Cu3Zn (P4/mmm) was studied in DFT (PBEsol), where its energy of formation equals -0.05 eV/atom. Measurements on Cu3Zn (phase not stated) find a formation enthalpy of -30.1 kJ/mol (298 K).